Calculated properties

Crystal	Symmetry	System	Method	Remark	Result
added Ga atom in a-Ir45Ta55	-	initial guess: largest voids, structure relaxed, mean across sites	DFT (r2SCAN)	a learned potential made the glass	electrons lost by Ga at the lowest-barrier hop's transition state (Bader analysis) -0.15 e; volume of the Bader basin of Ga at the easiest hop's saddle 13.7 Å³; magnetic moment of Ga at the saddle point of the lowest-barrier hop 0 Bohr magnetons; Ga nearest-neighbor distance in the transition state of the easiest hop 2.40 Å
Nb4N3	I4/mmm	Ga-on-Nb substitution, energetically preferred site among the inequivalent ones	DFT (r2SCAN)	-	partial charge on gallium from Bader analysis 0.78 e; magnetic moment on the Ga atom 0 Bohr magnetons; relaxation volume ΔV_rel -0.7 Å³; d_min(Ga-N) 2.25 Å; d_min(Ga-Nb) 2.70 Å
zinc-blende gallium monophosphide	F-43m	vacancy on the P sublattice adjacent to a Cd-on-Ga substitution, in the q = -2 charge state	DFT (r2SCAN)	-	net Bader charge of one gallium atom located 2.3 Å from the centre of the defect 0.44 e; mean Bader charge on 2 Ga atoms at 2.5 Å from the defect centre 0.55 e; net Bader charge of one phosphorus atom located 3.1 Å from the centre of the defect -0.80 e; mean Bader charge on 2 P atoms at 3.2 Å from the defect centre -0.80 e; mean Bader charge on 2 P atoms at 3.7 Å from the defect centre -0.79 e; mean Bader charge on 2 P atoms at 3.9 Å from the defect centre -0.81 e
clean GaN(10-10)	-	surface Ga atom (bonded to 3 N, and to C of the adsorbate; 0.2 Å above the adsorbate-free surface's top heavy atom) beside reacted Pt(MeCp)Me3 (split into C8H13Pt (on Ga and N) and CH3 (on Ga)), adsorbate coverage of 1.01 per nm²	r2SCAN on r2SCAN+rVV10 geometries	other products may be lower	Bader atomic charge q(Ga) in the electronic ground state 1.51 e; q_Bader(Ga) with the core hole (hole charge included) 1.80 e
gallium in place of an zirconium atom in amorphous Zr41Si11N48	-	avg. over sites	DFT (r2SCAN)	a learned potential made the glass	atoms-in-molecules (AIM) charge on Ga 1.50 e; Bader region volume of the Ga atom 10.1 Å³; magnetic moment on Ga 0 Bohr magnetons; first-neighbour distance of the Ga atom 1.95 Å
Ti2CN	I4_1/amd	Ga diffusion by exchange with a vacancy, alloy with ordered site occupancy, diffusing atom at a Ti lattice site, forming a pair with a missing Ti atom	DFT (r2SCAN)	-	q_Bader(Ga) at the transition state 1.39 e; μ(Ga) at the transition state 0 Bohr magnetons; relaxation volume at the saddle point 6.1 Å³; closest Ga-C contact in the saddle-point configuration 1.96 Å; closest Ga-N contact in the saddle-point configuration 2.08 Å; closest Ga-Ti contact in the saddle-point configuration 2.51 Å
clean GaAs(110)	-	surface Ga atom (bonded to 3 As, and to F of the adsorbate; 0.3 Å below the adsorbate-free surface's top heavy atom) beside the adsorbed product of the step WF6 → WF5* + F*, adsorbate coverage of 0.74 per nm²	r2SCAN on r2SCAN+rVV10 geometries	the product may have lower forms; less sure, as electrons probably drifted into a level that the hole pulls down	q_Bader(Ga) with the core hole (hole charge included) 1.09 e
Ti2AlC	P63/mmc	interstitial Ga	DFT (r2SCAN)	-	partial charge on gallium from Bader analysis -2.17 e; magnetic moment on the Ga atom 0 Bohr magnetons; relaxation volume ΔV_rel 10.5 Å³; d_min(Ga-Al) 2.36 Å; d_min(Ga-Ti) 2.84 Å
diamond-cubic germanium	Fd-3m	substitutional Ga dopant adjacent to a substitutional C dopant, at the measured lattice, charge -1, atom: Ga with 1 C at 2.09 Å and 3 Ge at 2.49 Å, part of the defect	DFT (r2SCAN)	-	ground-state q_Bader(Ga) 0.62 e
ScAl	Pm-3m	Ga migration by the vacancy mechanism, starting from Ga on Sc's site and a vacancy of Sc, whose lowest pair has Ga moved to Al's site	DFT (r2SCAN)	-	Q_Bader(Ga), lowest-energy state -1.30 e; m_Ga, lowest-energy state 0 Bohr magnetons; ΔV_rel (ground state) -17.6 Å³; d_min(Ga-Al) in the lowest-energy configuration 2.83 Å; d_min(Ga-Sc) in the lowest-energy configuration 2.84 Å
TiTaN2	I4_1/amd	Ga-on-Ti substitution, alloy with an ordered atomic arrangement	DFT (r2SCAN)	-	partial charge on gallium from Bader analysis 1.72 e; magnetic moment on the Ga atom 0 Bohr magnetons; relaxation volume ΔV_rel 1.6 Å³; d_min(Ga-N) 2.07 Å
cobalt disilicide (CoSi2)	Fm-3m	single additional Ga atom, having replaced one Co by kick-out, that Co pushed off its site	DFT (r2SCAN)	-	partial charge on gallium from Bader analysis -0.29 e; magnetic moment on the Ga atom 0 Bohr magnetons; relaxation volume ΔV_rel 13.2 Å³; d_min(Ga-Co) 2.44 Å; d_min(Ga-Si) 2.46 Å
added Ga atom in a-Ni55W45	-	initial guess: largest voids, structure relaxed, mean across sites	DFT (r2SCAN)	a learned potential made the glass	electrons lost by Ga at the lowest-barrier hop's transition state (Bader analysis) 0.05 e; volume of the Bader basin of Ga at the easiest hop's saddle 12.5 Å³; magnetic moment of Ga at the saddle point of the lowest-barrier hop 0 Bohr magnetons; Ga nearest-neighbor distance in the transition state of the easiest hop 2.30 Å
gallium in place of an nickel atom in amorphous Ni60Nb40	-	avg. over sites	DFT (r2SCAN)	a learned potential made the glass	atoms-in-molecules (AIM) charge on Ga -0.37 e; Bader region volume of the Ga atom 14.5 Å³; magnetic moment on Ga 0 Bohr magnetons; first-neighbour distance of the Ga atom 2.33 Å
bare β-Ga2O3 (010) surface	-	surface Ga atom (bonded to 3 O, and to F of the adsorbate; 0.1 Å below the adsorbate-free surface's top heavy atom; Ga-O 1.76 to 1.87 Å, Ga-adsorbate F 1.97 Å) beside reacted HF (split into F (on Ga) and H (on O)), adsorbate coverage of 0.73 per nm²	r2SCAN on r2SCAN+rVV10 geometries	the surface is metastable, as it has a lower form; other products may be lower	Bader atomic charge q(Ga) in the electronic ground state 1.91 e; q_Bader(Ga) with the core hole (hole charge included) 2.30 e
OH-terminated α-cristobalite SiO2(101) bearing 4.9 single Si–OH groups per square nanometer	-	Ga atom (in C6H18ClGaSbSi2; bonded to Cl and Sb, and to 2 O of the surface) of the adsorbed product of the step O-GaCl2* + Sb(SiMe3)3 → O-GaCl(Sb(SiMe3)2)* + SiMe3Cl (earlier: GaCl3 monomer binds at O-H and loses Cl as HCl), adsorbate coverage of 0.61 per nm²	r2SCAN on r2SCAN+rVV10 geometries	the product may have lower forms; less sure, as electrons probably drifted into a level that the hole pulls down	q_Bader(Ga) with the core hole (hole charge included) 1.45 e; increase in the adsorbate's Bader electron population with the core hole (an overestimate of the charge transfer) 0.20